First-principles data

a-InGaZnO$_4$ (cooling rate 3 K/ps), In atom (with a share of the trapped electrons; neighbours O at 2.08, 2.26, 2.27 and 2.49 Å; nearest metal Ga at 2.61 Å; 1.78 Å from the defect) at an O vacancy (charge 0; the missing O was bonded to 1 In, 1 Ga and 1 Zn; nearest metals Ga at 1.5 Å, Zn at 1.8 Å, In at 1.8 Å, In at 3.4 Å and Zn at 3.4 Å) by HSE06 ΔSCF on r2SCAN geometries (remark: not checked against measurements; a learned potential made the glass) => In 3d chemical shift in binding energy, referenced to the average of all In sites in the defect-free film -0.19 eV